Formula; Symmetry; System; Method; Remark; Result
Sr4PbS5; I4/mmm; -; GAM; -; mh* (harmonic average over directions) 0.312 m₀
ZrTeS4; C2/m; sheet, 5 layers; DFT (LDA); -; mh* (harmonic average over directions) 0.187 m₀
RbNaPb2As2; P3m1; -; DFT-PBEsol; doubtful: the gap is so narrow that the bands may be inverted; mh* (harmonic average over directions) 0.349 m₀
SnPbTi2O6; I4mm; -; PBEsol+U; doubtful: it relaxed to a cell whose proportions differ from the given one's by over 8%; mh* (harmonic average over directions) 0.541 m₀
BaSn2Te3; P-3m1; -; DFT-PBEsol; -; "mh* (harmonic average over directions) 0.183 m₀; polycrystalline shear modulus in the Voigt-Reuss-Hill approximation 23.06 GPa; VRH Young's modulus 58.19 GPa; single-crystal elastic constant C11 67.85 GPa; single-crystal elastic constant C12 17.61 GPa"
AlGaP2Te4Se4; P1; -; DFT (LDA); doubtful: it relaxed to a cell whose proportions differ from the given one's by over 8%; "mh* (harmonic average over directions) 0.284 m₀; enthalpy of mixing ΔH_mix from the P1 end members AlPTe2Se2 and GaPTe2Se2 0.072 meV per atom"
WMo2S3Te3; Cm; sheet, 1 layer; r²SCAN+rVV10; -; mh* (harmonic average over directions) 4.173 m₀
Hg2Zn3S2Te3; Imm2; -; DFT-r2SCAN; doubtful: the gap is so narrow that the bands may be inverted; mh* (harmonic average over directions) 0.123 m₀
Zn3Sn2SiO9; C2; -; DFT-r2SCAN; doubtful; mh* (harmonic average over directions) 1.839 m₀
WSSe; Pm; freestanding sheet, 1 ML; TASK; -; mh* (harmonic average over directions) 0.392 m₀
CsKSSe; P3m1; -; DFT (LDA); -; mh* (harmonic average over directions) 2.383 m₀
Cu2Ga2Te3S; C2; -; TASK; -; mh* (harmonic average over directions) 0.302 m₀
Ba2MgP2; Cmc2_1; -; WC; -; mh* (harmonic average over directions) 0.457 m₀
Al4Se5S; Cm; -; DFT (LDA); -; "mh* (harmonic average over directions) 0.593 m₀; enthalpy of mixing ΔH_mix from the Cmc21 end members Al2S3 and Al2Se3 8.210 meV per atom"
As2O3; C2; sheet, 2 layers; BEEF-vdW; -; mh* (harmonic average over directions) 1.162 m₀
InGeTe3; R-3; -; r²SCAN+D3(BJ); doubtful; mh* (harmonic average over directions) 0.546 m₀
Cs2Rb2HgBi2; R-3m; -; DFT (LDA); doubtful: the gap is so narrow that the bands may be inverted; mh* (harmonic average over directions) 1.105 m₀
MoSSe; R3m; -; DFT (LDA); -; mh* (harmonic average over directions) 1.019 m₀
Be2Zn2Te3S; Cm; -; DFT (LDA); -; mh* (harmonic average over directions) 0.261 m₀
Ca2HgI4; R-3m; -; SCAN+rVV10; -; mh* (harmonic average over directions) 0.728 m₀
NaCuC2; P4/mmm; -; HLE17; -; mh* (harmonic average over directions) 2.110 m₀
Hf2PdNiSi2; R3m; -; r²SCAN-L; -; mh* (harmonic average over directions) 0.622 m₀
NaAlPb2O6; R3; -; TASK; doubtful; mh* (harmonic average over directions) 3.551 m₀
Sr2Pt8Sb5P7; P1; -; TASK; doubtful; mh* (harmonic average over directions) 0.332 m₀